DFT-r2SCAN gives Ba2PdGa3Al4 (P-4m2) an electrons per atom (filled shells, Ba 5p) of 5.9, a band centre from the Fermi level (filled shells, Ba 5p) of -13.40 eV, an electrons per atom (filled shells, Pd 4d) of 9.4, a band centre from the Fermi level (filled shells, Pd 4d) of -3.22 eV, an electrons per atom (filled shells, Ga 4s) of 1.1 and a band centre from the Fermi level (filled shells, Ga 4s) of -6.50 eV.

DFT-r2SCAN predicts that La2MgIn (Fm-3m) has an electrons per atom (filled shells, In 5p) of 2.4 and a band centre from the Fermi level (filled shells, In 5p) of -1.33 eV.

DFT-r2SCAN predicts that Sr2Ag3Ga2 (Cmcm) has an electrons per atom (filled shells, Ag 4d) of 9.8, a band centre from the Fermi level (filled shells, Ag 4d) of -5.20 eV, an electrons per atom (filled shells, Ga 4s) of 1.4, a band centre from the Fermi level (filled shells, Ga 4s) of -6.11 eV, an electrons per atom (filled shells, Ga 4p) of 2.6 and a band centre from the Fermi level (filled shells, Ga 4p) of -2.45 eV.

DFT-r2SCAN predicts that Ag2MnSnS4 (I-42m) has an electrons per atom (filled shells, Ag 4d) of 9.8, a band centre from the valence band top (filled shells, Ag 4d) of -3.08 eV, an electrons per atom (filled shells, Mn 3d) of 5.3, a band centre from the valence band top (filled shells, Mn 3d) of -2.75 eV, an electrons per atom (filled shells, Sn 5s) of 1.2 and a band centre from the valence band top (filled shells, Sn 5s) of -8.86 eV.

r2SCAN+U predicts that Ca2MnSbO6 (P-1) has an electrons per atom (filled shells, Mn 3d) of 4.9, a band centre from the valence band top (filled shells, Mn 3d) of -3.43 eV, an electrons per atom (filled shells, Sb 5s) of 0.7, a band centre from the valence band top (filled shells, Sb 5s) of -8.42 eV, an electrons per atom (filled shells, Sb 5p) of 1.1 and a band centre from the valence band top (filled shells, Sb 5p) of -5.15 eV.

DFT-r2SCAN gives LaMnAgSi2 (I-4m2) an electrons per atom (filled shells, La 5d) of 2.3, a band centre from the Fermi level (filled shells, La 5d) of -2.77 eV, an electrons per atom (filled shells, La 4f) of 0.2, a band centre from the Fermi level (filled shells, La 4f) of -1.91 eV, an electrons per atom (filled shells, Mn 3d) of 5.5 and a band centre from the Fermi level (filled shells, Mn 3d) of -3.28 eV.

DFT-r2SCAN gives Ca3Pd2As4 (C2/m) an electrons per atom (filled shells, Pd 4d) of 9.4, a band centre from the Fermi level (filled shells, Pd 4d) of -3.24 eV, an electrons per atom (filled shells, As 4s) of 1.7, a band centre from the Fermi level (filled shells, As 4s) of -11.36 eV, an electrons per atom (filled shells, As 4p) of 4.0 and a band centre from the Fermi level (filled shells, As 4p) of -3.48 eV.

DFT-r2SCAN predicts that Ce3Nd5N8 (R-3m) has an electrons per atom (filled shells, N 2p) of 4.0 and a band centre from the Fermi level (filled shells, N 2p) of -2.66 eV.

r2SCAN+rVV10 gives C14H8N2O8 (P-1) an electrons per atom (filled shells, C 2p) of 2.4, a band centre from the valence band top (filled shells, C 2p) of -5.12 eV, an electrons per atom (filled shells, H 1s) of 0.6, a band centre from the valence band top (filled shells, H 1s) of -5.50 eV, an electrons per atom (filled shells, O 2p) of 4.6 and a band centre from the valence band top (filled shells, O 2p) of -3.12 eV.

DFT-r2SCAN gives Pt2AuAl2 (P4/mbm) an electrons per atom (filled shells, Pt 5d) of 9.1, a band centre from the Fermi level (filled shells, Pt 5d) of -4.36 eV, an electrons per atom (filled shells, Au 5d) of 9.7, a band centre from the Fermi level (filled shells, Au 5d) of -4.70 eV, an electrons per atom (filled shells, Al 3p) of 2.3 and a band centre from the Fermi level (filled shells, Al 3p) of -4.76 eV.

r2SCAN+U predicts that BaMo2O2(P2O7)2 (P21/c) has an electrons per atom (filled shells, Ba 5p) of 6.0, a band centre from the valence band top (filled shells, Ba 5p) of -10.78 eV, an electrons per atom (filled shells, Mo 4d) of 3.5, a band centre from the valence band top (filled shells, Mo 4d) of -4.31 eV, an electrons per atom (filled shells, P 3p) of 1.1 and a band centre from the valence band top (filled shells, P 3p) of -6.09 eV.

r2SCAN+rVV10 gives KCd4Sb3 (R-3m) an electrons per atom (filled shells, Sb 5p) of 4.6 and a band centre from the Fermi level (filled shells, Sb 5p) of -2.43 eV.

DFT-r2SCAN gives SrPdGeO5 (C2/c) an electrons per atom (filled shells, Pd 4d) of 7.8, a band centre from the valence band top (filled shells, Pd 4d) of -4.36 eV, an electrons per atom (filled shells, Ge 4s) of 0.5, a band centre from the valence band top (filled shells, Ge 4s) of -8.50 eV, an electrons per atom (filled shells, Ge 4p) of 1.0 and a band centre from the valence band top (filled shells, Ge 4p) of -5.32 eV.

DFT-r2SCAN gives Nb5AlSb2 (I4/mcm) an electrons per atom (filled shells, Nb 4d) of 4.4, a band centre from the Fermi level (filled shells, Nb 4d) of -2.29 eV, an electrons per atom (filled shells, Al 3p) of 2.3, a band centre from the Fermi level (filled shells, Al 3p) of -3.09 eV, an electrons per atom (filled shells, Sb 5s) of 1.4 and a band centre from the Fermi level (filled shells, Sb 5s) of -10.84 eV.

r2SCAN+rVV10 predicts that C16H16Se4 (P21/c) has an electrons per atom (filled shells, C 2p) of 3.2, an electrons per atom (filled shells, H 1s) of 0.7, a band centre from the valence band top (filled shells, H 1s) of -5.95 eV, an electrons per atom (filled shells, Se 4p) of 3.9 and a band centre from the valence band top (filled shells, Se 4p) of -3.60 eV.

r2SCAN+rVV10 gives Sb2AsS2 (C2/m) an electrons per atom (filled shells, Sb 5s) of 1.8, a band centre from the valence band top (filled shells, Sb 5s) of -8.80 eV, an electrons per atom (filled shells, Sb 5p) of 2.6, an electrons per atom (filled shells, As 4s) of 1.8, a band centre from the valence band top (filled shells, As 4s) of -10.68 eV and an electrons per atom (filled shells, As 4p) of 3.3.